According to HSE06, a N vacancy (V(N)) in wurtzite gallium nitride [P6_3mc] (charge +2, spin 1/2, about C3v symmetry, nucleus: Ga with 4 N at 1.93 to 2.00 Å, 5.3 Å from the atom with the most spin, mean of 3 alike) (remark: this charge is never the stable one; rough, as it's sensitive to the k-mesh; the isotropic part lacks core polarization) has an isotropic ⁶⁹Ga hyperfine coupling a of 17.7 MHz and an axial ⁶⁹Ga hyperfine coupling b (A∥ = a + 2b) of 1.20 MHz.